First-principles data

ferroelectric orthorhombic HfO2, Sc dopant on a Hf site, charge 0, spin 1/2, about C1 symmetry, nucleus: O with 1 Sc at 2.16 Å and 2 Hf at 2.24 to 2.25 Å, with the most spin by PBEsol on HSE06 geometries (remark: a lower, rearranged state exists; the electron may be partly the host's own) → isotropic ¹⁷O hyperfine constant A_iso -21.9 MHz, anisotropic ¹⁷O hyperfine coupling constant b (A∥ = a + 2b) -79.8 MHz, oxygen-17 quadrupole coupling constant (QCC) -8.08 MHz, spin density integrated over the atom's Voronoi cell 0.540 electrons
α-Al2O3 in R-3c, Nb dopant on an Al site, charge -1, spin 3/2, about C3 symmetry, nucleus: O with 4 Al at 1.85 to 2.00 Å, 3.23 Å from the atom with the most spin, mean of 3 alike by r2SCAN on HSE06 geometries (remark: in a test radical the isotropic part was over 25% off the all-electron value) → isotropic ¹⁷O hyperfine constant A_iso -1.50 MHz, anisotropic ¹⁷O hyperfine coupling constant b (A∥ = a + 2b) -0.52 MHz
monoclinic ZrO2 in P21/c, N on O's site next to Y on Zr's site, charge -1, spin 1/2, on the O site with 4 Zr at a mean 2.21 Å, about C1 symmetry, nucleus: O with 3 Zr at 2.14 to 2.21 Å and 1 Y at 2.25 Å, 2.75 Å from the atom with the most spin by DD-PBE0 on HSE06 geometries (remark: this charge is never the stable one) → isotropic ¹⁷O hyperfine constant A_iso -6.38 MHz, anisotropic ¹⁷O hyperfine coupling constant b (A∥ = a + 2b) -4.18 MHz, oxygen-17 quadrupole coupling constant (QCC) 1.30 MHz, spin density integrated over the atom's Voronoi cell 0.022 electrons
MgO in Fm-3m, Au dopant on a Mg site, charge +1, spin 1, about Oh symmetry, nucleus: O with 5 Mg at 2.09 to 2.14 Å and 1 Au at 2.17 Å, 2.17 Å from the atom with the most spin, mean of 6 alike by DD-PBE0 on HSE06 geometries → isotropic ¹⁷O hyperfine constant A_iso -35.1 MHz, anisotropic ¹⁷O hyperfine coupling constant b (A∥ = a + 2b) -15.2 MHz, oxygen-17 quadrupole coupling constant (QCC) -4.94 MHz, spin density integrated over the atom's Voronoi cell 0.168 electrons
HfZrO4 in Pc, O-site vacancy complexed with a Ga dopant on a Hf site, polar orthorhombic phase, Hf and Zr in alternate (001) planes, charge -2, spin 1/2, on the O site with 2 Hf and 1 Zr at a mean 2.11 Å, about C1 symmetry, nucleus: O with 2 Hf at 2.11 to 2.25 Å and 2 Zr at 2.16 to 2.20 Å, 2.2 Å from the atom with the most spin by PBEsol on HSE06 geometries → isotropic ¹⁷O hyperfine constant A_iso -4.92 MHz, anisotropic ¹⁷O hyperfine coupling constant b (A∥ = a + 2b) -4.78 MHz, oxygen-17 quadrupole coupling constant (QCC) 1.03 MHz, spin density integrated over the atom's Voronoi cell 0.060 electrons
β-Ga2O3 in C2/m, Mg dopant on a Ga site complexed with a Fe dopant on a Ga site, charge +1, spin 3/2, on the Ga site with 6 O at a mean 2.00 Å and the Ga site with 6 O at a mean 2.00 Å, about C1 symmetry, nucleus: O with 1 Fe at 1.83 Å and 2 Ga at 1.91 to 2.05 Å, 1.83 Å from the atom with the most spin by PBEsol on HSE06 geometries (remark: the ground state is unsure) → isotropic ¹⁷O hyperfine constant A_iso -4.75 MHz, anisotropic ¹⁷O hyperfine coupling constant b (A∥ = a + 2b) 5.57 MHz, oxygen-17 quadrupole coupling constant (QCC) -4.79 MHz, spin density integrated over the atom's Voronoi cell 0.141 electrons